Calculated properties

formula & case & functional & remark & isotropic ¹⁷O hyperfine coupling [MHz] & principal ¹⁷O hyperfine value (smallest in size) [MHz] & principal ¹⁷O hyperfine value (middle in size) [MHz] & principal ¹⁷O hyperfine value (largest in size) [MHz] \\
\hline
amorphous InGaZnO4 & O atom (neighbours Ga at 1.81 Å (which has 4 O), In at 2.07 Å (5 O), In at 2.11 Å (5 O); 3.23 Å from the defect) at an O vacancy (charge +1; the missing O was bonded to 2 In and 1 Ga; nearest metals In at 1.9 Å, In at 2.0 Å, Ga at 2.6 Å, Ga at 2.7 Å and In at 3.5 Å) & LAK on r2SCAN geometries & not checked against measurements; a learned potential made the glass & -35.7 & -25.2 & -25.3 & -56.7 \\